Within DFT-HSE06, an Al2NP(11-20) slab (P3m1) (6.9 Å film) is found to have an ionization energy of 5.8 eV.
Within PBE+D3, a chalcopyrite GaP0.5As0.5(110) slab (5.9 Å film) is found to have an ionization energy of 5.2 eV.
Within revPBE, a (10-10)-oriented surface of hexagonal diamond (carbon) (17.4 Å film, hydrogen-capped) is found to have an ionization energy of 2.7 eV.
A sheet of TiHf2S6 was studied in DFT-r2SCAN, where its ionization energy equals 6.4 eV.
Within r2SCAN+rVV10, a (101)-oriented surface of bismuth oxyselenide (Bi2O2Se) (I4/mmm) (11.1 Å film) is found to have an ionization energy of 4.8 eV. Measurements on Bi2O2Se (I4/mmm) find an ionisation energy of 5.1 eV (n-type, valence band level).
Within DFT-PBE, a sheet of Ga4Te3S (remark: doubtful) is found to have an ionization energy of 5.5 eV.
The (110) surface of zinc-blende GaAs (F-43m) (4.0 Å film) was studied in DFT-r2SCAN, where its ionization energy equals 5.5 eV. Experiment gives it an ionisation energy of 5.47 eV ((110) face, 300 K, photoelectric threshold).
The (11-20) surface of LaYO3 (P3m1) (3.8 Å film) was studied in BLYP, where its ionization energy equals 4.3 eV.